We ran LDA (VWN) on Fe3Co2Ni (P4/mmm) and found that its electronic DOS in a window of about ±0.4 eV centered on the Fermi energy is 1.097 states/eV per atom, its spin polarisation of the electronic states near the Fermi level is -67.81 % and its highest spin moment of any atom is 2.729 μB.